Simulation summary

Formula & Symmetry & Method & Remark & ΔEf [eV/atom] \\
\hline
AlFe2B2 MAB phase & - & LDA & doubtful: it includes the strain energy of another functional's geometry & -0.48 \\
Ba3Sr2SnS6 & C2 & GAM & - & -1.58 \\
Re2Ta2S7Se & No. 156 & LDA & doubtful: it includes the strain energy of another functional's geometry & -0.79 \\
BaB2SiO6 & No. 148 & vdW-DF-cx & doubtful: it includes the strain energy of another functional's geometry & -2.91 \\